Calculated properties

Crystal	Space group	System	Functional	Result
Ca<sub>6</sub>Ti<sub>3</sub>Ta<sub>5</sub>N<sub>14</sub>	P-3m1, #164	-	r2SCAN	ΔR between polarizations at 555 nm 8 points
ZnGeN<sub>2</sub>	I-42d, #122	temperature: 300, bands: hse06, carriers: holes, doping: 19	AMSET (r2SCAN's bands fitted to HSE06's, with spin-orbit coupling)	AMSET thermopower at 300 K for 10¹⁹ cm⁻³ hole doping 291 uV/K; AMSET-calculated p-type power factor maximized over carrier concentration at 300 K 22.3 μW/(cm K²); (S²σ)_max for hole doping along the highest-PF axis (AMSET, T = 300 K) 22.7 μW/(cm K²); p-type power factor anisotropy at 300 K (AMSET, best-axis peak over worst-axis value at the same doping) 1.0; ZT_max (p-type, T = 300 K, κ<sub>ph</sub> assumed) 0.34